DFT results

ordered Mg₀.₂₅Zn₀.₂₅Cd₀.₅Te (Pm, no. 6)
functional: HSE06
ΔE_f: -0.69 eV/atom

Ta2Ru3 (I4/mmm)
functional: r2SCAN-L
remark: doubtful: it includes the strain energy of another functional's geometry
ΔE_f: -0.26 eV/atom